First-principles data

compound  space group  method  volume per atom [A^3/atom]
VNi5  Cmmm  N12  11